Computed values

We ran HSE06 on Zn2CaCs2S4 (C2/m, no. 12) (+1% uniaxial deformation along [010]) and found that its cell volume per atom is 27.2 Å³ per atom.

When NiYS3 (Pnma, no. 62) is calculated with PBEsol, the D(E) averaged from about 0.4 eV below to about 0.4 eV above EF is 0.460 states/eV per atom.

We ran PBEsol on AlMn (Pm-3m, no. 221) (ε_biax = +0.8% in the (001) plane) and found that its cell volume per atom is 12.4 Å³ per atom.

We ran SOGGA on Zn4CoPtScLa (Amm2, no. 38) and found that its calculated band gap is 0.00 eV.